DFT results

LDA gives MnFeGa2 in P4/mmm a density of electronic states g(E) within roughly 0.4 eV on either side of the Fermi level of 0.811 states/eV per atom, a spin polarisation near the Fermi level of -53.93 % and a maximum atom-resolved spin moment of 2.296 Bohr magnetons.
TM predicts that SrMgZnAgSi2 in Cm has a density of electronic states g(E) within roughly 0.4 eV on either side of the Fermi level of 0.337 states/eV per atom.
rMS-RPBEl predicts that MgRhCu2 in P4/mmm has a density of electronic states g(E) within roughly 0.4 eV on either side of the Fermi level of 0.523 states/eV per atom.
r2SCAN gives the Ca-Mg-La compound CaMg₅La₄ in P2/m a density of electronic states g(E) within roughly 0.4 eV on either side of the Fermi level of 0.897 states/eV per atom.
r2SCAN predicts that the V-Au compound VAu₅ in P2/m ((001)-plane biaxial strain: +1.5%, cell clamped out of plane) has a density of electronic states g(E) within roughly 0.4 eV on either side of the Fermi level of 0.472 states/eV per atom, a highest phonon frequency at q = 0 for the cell used in the calculation of 176.1 cm⁻¹, a maximum atom-resolved spin moment of 2.701 Bohr magnetons, a strain-induced change in total energy of 6.851 meV per atom and an avg. in-plane stress (+ = tension) of 4.134 GPa.
LDA predicts that Ru4AlSn3 in Im-3m has a density of electronic states g(E) within roughly 0.4 eV on either side of the Fermi level of 0.304 states/eV per atom.
r2SCAN gives the Nb-Co-Rh compound Nb₁₀CoRh in C2/m (biaxial ε_∥ = +3%, (100) plane) a density of electronic states g(E) within roughly 0.4 eV on either side of the Fermi level of 0.957 states/eV per atom, a strain-induced change in total energy of 23.00 meV per atom and an avg. in-plane stress (+ = tension) of 6.909 GPa.
HISS+SOC gives Zr8AgAuIn2 in C2/m (+1% biaxial strain in the (001) plane) a density of electronic states g(E) within roughly 0.4 eV on either side of the Fermi level of 0.721 states/eV per atom and an avg. in-plane stress (+ = tension) of -0.159 GPa.
LDA gives YScAu2Ga2 in C2/m a density of electronic states g(E) within roughly 0.4 eV on either side of the Fermi level of 0.528 states/eV per atom.
PBEsol predicts that Sc₃In₂P₂N₃ in C2/m has a density of electronic states g(E) within roughly 0.4 eV on either side of the Fermi level of 0.200 states/eV per atom.
PBEsol predicts that the Mg-Zn-Zr-Rh compound MgZn₃Zr₄Rh₄ in I4mm (under uniaxial strain of -0.8% in the [001] direction) has a density of electronic states g(E) within roughly 0.4 eV on either side of the Fermi level of 0.606 states/eV per atom, a strain-induced change in total energy of 0.458 meV per atom and a longitudinal stress in uniaxial tension (+) or compression (−) of -1.104 GPa.
PBEsol gives LaInSc₂Te₂ (lanthanum indium scandium telluride) in P4mm a density of electronic states g(E) within roughly 0.4 eV on either side of the Fermi level of 0.951 states/eV per atom and a highest phonon frequency at q = 0 for the cell used in the calculation of 261.6 cm⁻¹.